Calculated properties

Task: estimate the r2SCAN+rVV10 result for Ca-doped polar orthorhombic HfO2 (Pca2₁) with Ca on 3.12% of cation sites and charge-compensating vacancies on 1.56% of O sites ((001) thin film, in-plane biaxial strain 0%, one Hf31CaO63 quasirandom supercell, homogeneous ferroelectric switching along the Pbcm path in which O²⁻ penetrates the cation planes) (remark: this method missed its lab check; real films switch at far lower fields).
Answer: intrinsic coercive field from the path's steepest slope (forward) 18.5 MV/cm and intrinsic coercive field from the path's steepest slope (backward) 18.5 MV/cm

Task: estimate the DFT-LDA result for Pca2₁ HfO2 with 6.25% Al on cation sites and 3.12% F on anion sites (σ = 0, one Hf30Al2O62F2 SQS supercell, coherent polarization reversal with polar/spacer layer exchange) (remark: the same calculation in r2SCAN+rVV10 missed its lab check; real films switch at far lower fields).
Answer: intrinsic coercive field from the path's steepest slope (forward) 18.1 MV/cm and intrinsic coercive field from the path's steepest slope (backward) 13.6 MV/cm

Q: What does r2SCAN meta-GGA give for polar o-ZrO2 co-doped on the cation sublattice with Y (6.25%) and Ta (6.25%) (biaxially strained (+2%) (001) film, single Zr28Y2Ta2O64 SQS, coherent polarization reversal by exchange of the polar and nonpolar spacer layers) (remark: the same calculation in r2SCAN+rVV10 missed its lab check; real films switch at far lower fields)?
A: The intrinsic coercive field from the path's steepest slope (forward) is 22.3 MV/cm and the intrinsic coercive field from the path's steepest slope (backward) is 29.6 MV/cm.

Task: estimate the DFT (PBEsol) result for Ca-doped polar orthorhombic HfO2 (Pca2₁) with Ca on 6.25% of cation sites and charge-compensating vacancies on 3.12% of O sites (zero stress, single Hf30Ca2O62 SQS, homogeneous polarization switching via the tetragonal phase) (remark: the same calculation in r2SCAN+rVV10 missed its lab check; the tetragonal structure is distorted; real films switch at far lower fields).
Answer: intrinsic coercive field from the path's steepest slope (forward) 14.7 MV/cm and intrinsic coercive field from the path's steepest slope (backward) 9.7 MV/cm

Q: What does r2SCAN meta-GGA give for Sc-doped polar orthorhombic ZrO2 (Pca2₁) with Sc on 6.25% of cation sites and charge-compensating vacancies on 1.56% of O sites ((001) thin film, in-plane biaxial strain 0%, one Zr30Sc2O63 quasirandom supercell, homogeneous ferroelectric switching along the Pbcm path in which O²⁻ penetrates the cation planes) (remark: the same calculation in r2SCAN+rVV10 missed its lab check; real films switch at far lower fields)?
A: The intrinsic coercive field from the path's steepest slope (forward) is 15.6 MV/cm and the intrinsic coercive field from the path's steepest slope (backward) is 15.4 MV/cm.

Task: estimate the r2SCAN+rVV10 result for polar o-HfO2 co-doped on the cation sublattice with Sc (3.12%) and Nb (3.12%) (zero stress, single Hf30ScNbO64 SQS, homogeneous polarization switching via the tetragonal phase) (remark: this method missed its lab check; real films switch at far lower fields).
Answer: intrinsic coercive field from the path's steepest slope (forward) 18.7 MV/cm and intrinsic coercive field from the path's steepest slope (backward) 18.6 MV/cm

Q: What does r2SCAN+rVV10 give for Y-doped polar orthorhombic Hf0.5Zr0.5O2 (Pca2₁) with Y on 6.25% of cation sites and charge-compensating vacancies on 1.56% of O sites (biaxially strained (-2%) (001) film, single Hf15Zr15Y2O63 SQS, coherent polarization reversal by exchange of the polar and nonpolar spacer layers) (remark: this method missed its lab check; real films switch at far lower fields)?
A: The intrinsic coercive field from the path's steepest slope (forward) is 10.7 MV/cm and the intrinsic coercive field from the path's steepest slope (backward) is 8.3 MV/cm.

Task: estimate the r2SCAN+rVV10 result for Mg-doped polar orthorhombic HfO2 (Pca2₁) with Mg on 3.12% of cation sites and charge-compensating vacancies on 1.56% of O sites (biaxially strained (+3%) (111) film, single Hf31MgO63 SQS, coherent polarization reversal through the tetragonal structure) (remark: this method missed its lab check; the tetragonal structure is no minimum here, so the path may pass by others; real films switch at far lower fields).
Answer: intrinsic coercive field from the path's steepest slope (forward) 9.8 MV/cm and intrinsic coercive field from the path's steepest slope (backward) 10.6 MV/cm

Task: estimate the r2SCAN meta-GGA result for La-doped polar orthorhombic Hf0.5Zr0.5O2 (Pca2₁) with La on 6.25% of cation sites and charge-compensating vacancies on 1.56% of O sites ((001) thin film, in-plane biaxial strain -1%, one Hf15Zr15La2O63 quasirandom supercell, homogeneous ferroelectric switching along the Pbcm path in which O²⁻ penetrates the cation planes) (remark: the same calculation in r2SCAN+rVV10 missed its lab check; real films switch at far lower fields).
Answer: intrinsic coercive field from the path's steepest slope (forward) 17.3 MV/cm and intrinsic coercive field from the path's steepest slope (backward) 16.6 MV/cm

Task: estimate the r2SCAN+rVV10 result for polar orthorhombic (Pca21) HfO2 with Al on 12.5% of the cation sites and F on 6.25% of the anion sites (stress-free, one quasi-random Hf28Al4O60F4 cell, uniform polarization reversal through the tetragonal structure) (remark: this method missed its lab check; a more distorted form of the stress-free polar phase is lower; the tetragonal structure is distorted; real films switch at far lower fields).
Answer: intrinsic coercive field from the path's steepest slope (forward) 12.6 MV/cm and intrinsic coercive field from the path's steepest slope (backward) 12.8 MV/cm

Q: What does DFT-LDA give for polar orthorhombic (Pca21) Hf0.75Zr0.25O2 (stress-free, one quasi-random Hf24Zr8O64 cell, uniform polarization reversal through the tetragonal structure) (remark: the same calculation in r2SCAN+rVV10 missed its lab check; real films switch at far lower fields)?
A: The intrinsic coercive field from the path's steepest slope (forward) is 17.0 MV/cm and the intrinsic coercive field from the path's steepest slope (backward) is 17.1 MV/cm.

Task: estimate the r2SCAN meta-GGA result for Pca2₁ HfO2 ((001)-oriented layer strained biaxially by +1%, whole-crystal polarization flip in which oxygen goes through the planes of metal atoms, by way of Pbcm) (remark: the same calculation in r2SCAN+rVV10 missed its lab check; real films switch at far lower fields).
Answer: intrinsic coercive field from the path's steepest slope (forward) 18.3 MV/cm and intrinsic coercive field from the path's steepest slope (backward) 18.3 MV/cm